Simulation summary

1. titanium niobium nitride Ti4NbN5 (space group C2/m): r2SCAN interband ε2 (0.5 eV) 107, interband ε2 (0.75 eV) 35, interband ε2 (1 eV) 15, interband ε2 (1.25 eV) 9.0, interband ε2 (1.5 eV) 6.1, interband ε2 (2 eV) 2.8
2. La2Pd2Sn (space group P4/mbm): r2SCAN interband ε2 (3 eV) 14, interband ε2 (5 eV) 8.0
3. silver gold antimonide Ag2Au3Sb (space group Cmmm): r2SCAN interband ε2 (3 eV) 7.6, interband ε2 (5 eV) 5.0
4. hafnium zirconium oxide HfZrO (space group P21/c): r2SCAN interband ε2 (0.5 eV) 42, interband ε2 (0.75 eV) 30, interband ε2 (1 eV) 25, interband ε2 (1.25 eV) 19, interband ε2 (1.5 eV) 17, interband ε2 (2 eV) 15
5. potassium ruthenium phosphide KRuP (space group P4/nmm): r2SCAN+rVV10 interband ε2 (0.5 eV) 10, interband ε2 (0.75 eV) 15, interband ε2 (1 eV) 9.9, interband ε2 (1.25 eV) 5.8, interband ε2 (1.5 eV) 5.1, interband ε2 (2 eV) 8.1
6. Mo2Zn2Al7 (space group C2/m): r2SCAN interband ε2 (0.5 eV) 18, interband ε2 (0.75 eV) 14, interband ε2 (1 eV) 14, interband ε2 (1.25 eV) 19, interband ε2 (1.5 eV) 18, interband ε2 (2 eV) 16
7. ErNb6Sn5 intermetallic (space group R-3m): r2SCAN interband ε2 (3 eV) 17, interband ε2 (5 eV) 13
8. barium lanthanum aluminum arsenide Ba2LaAl2As4 (space group C2/m): r2SCAN+rVV10 interband ε2 (0.5 eV) 14, interband ε2 (0.75 eV) 7.0, interband ε2 (1 eV) 3.8, interband ε2 (1.25 eV) 2.7, interband ε2 (1.5 eV) 2.2, interband ε2 (2 eV) 4.7
9. Ca3Mg3In8 intermetallic (space group Immm): r2SCAN interband ε2 (3 eV) 12, interband ε2 (5 eV) 3.6
10. YTi2Rh4Al intermetallic (space group R-3m): r2SCAN interband ε2 (3 eV) 16, interband ε2 (5 eV) 10
11. Hf2TiIr2In3 intermetallic (space group Amm2): r2SCAN interband ε2 (3 eV) 17, interband ε2 (5 eV) 12
12. Sr2Cu4GeSb3 (space group P-4m2): r2SCAN interband ε2 (0.5 eV) 82, interband ε2 (0.75 eV) 29, interband ε2 (1 eV) 20, interband ε2 (1.25 eV) 12, interband ε2 (1.5 eV) 7.5, interband ε2 (2 eV) 7.4